First-principles data

HSE06 gives MnMg5Sb4 [P3m1] a theoretical min. direct gap of 0.87 eV and a theoretical electronic band gap Eg with SOC included of 0.65 eV.

r2SCAN+rVV10 predicts that GaKSb [Pmmn] has an electron occupation of the 3p subshell per potassium atom of 6.0, a mean energy of the filled potassium 3p states measured from the Fermi level of -15.76 eV, an electron occupation of the 4s subshell per gallium atom of 1.5, a mean energy of the filled gallium 4s states measured from the Fermi level of -5.87 eV, an electron occupation of the 4p subshell per gallium atom of 1.9 and an electron occupation of the 5s subshell per antimony atom of 1.6.

r2SCAN+U gives TiNbF6 [I4/mmm] a ΔEf of -3.34 eV per atom.

HSE06 predicts that MnBe2BaCl8 [R-3] has a largest sphere-integrated Mn moment magnitude of 4.53 Bohr magnetons.

r2SCAN predicts that Ga2PtLa2 [C2/m] has a L* (CIELAB colour) of 75, a redness (a*) of 1, a b* value of 7 and a C* (CIELAB color) of 7.

r2SCAN gives CrW2Ta3 [Cmmm] an atomic volume of 16.3 Å^3/atom.

r2SCAN+rVV10 gives MnGeON [P4/nmm] a max. atomic-sphere spin moment ms of 2.88 Bohr magnetons.

r2SCAN+U gives NiLi2Ge3O8 [P4332] a shear modulus of 86.9 GPa, a tensile modulus of 218 GPa, a lateral contraction ratio ν of 0.25, a mass per unit volume of 5.06 g/cm³, a B of 148 GPa and an elastic anisotropy index Aᵁ of 0.54.

r2SCAN predicts that CaRuO3 [R-3] has a pressure coefficient of the band gap dE_g/dP of -4.1 meV/GPa, a theoretical V(dE_g/dV) of 0.59 eV, a theoretical hydrostatic deformation potential of the lowest direct gap (dE/d ln V) of 0.55 eV, a logarithmic derivative of the magnetic moment with respect to volume of 0.38 and a B of 142 GPa.

r2SCAN predicts that Rh3ScLa2As4 [P-4m2] has an electron occupation of the 5d subshell per lanthanum atom of 2.1, a mean energy of the filled lanthanum 5d states measured from the Fermi level of -2.78 eV, an electron occupation of the 4f subshell per lanthanum atom of 0.2, a mean energy of the filled lanthanum 4f states measured from the Fermi level of -1.76 eV, an electron occupation of the 3d subshell per scandium atom of 1.8 and a mean energy of the filled scandium 3d states measured from the Fermi level of -2.17 eV.

HSE06 predicts that Rh3NaCs2F12 [R-3m] has a theoretical min. direct gap of 3.37 eV, a theoretical electronic band gap Eg with SOC included of 3.19 eV and a theoretical minimum direct band gap with spin-orbit coupling of 3.19 eV.

r2SCAN+rVV10 gives Cs4AsH [C2/c] an electron effective mass m* of 0.45 m_0.

HSE06 gives alpha-Cu2As2O7 a theoretical electronic band gap of 4.20 eV.

r2SCAN gives RuSc3B7 [Cmcm] a ΔEf of -0.83 eV per atom.

r2SCAN+rVV10 gives TiSe2 [P63mc] an imaginary part of the interband dielectric function at 3 eV of 6.4 and an imaginary part of the interband dielectric function at 5 eV of 8.5.

r2SCAN predicts that Al3Zn2Ag6 [R-3m] has an electron occupation of the 4d subshell per silver atom of 9.8, a mean energy of the filled silver 4d states measured from the Fermi level of -5.42 eV, an electron occupation of the 3d subshell per zinc atom of 10, a mean energy of the filled zinc 3d states measured from the Fermi level of -7.78 eV, an electron occupation of the 3p subshell per aluminum atom of 2.4 and a mean energy of the filled aluminum 3p states measured from the Fermi level of -4.07 eV.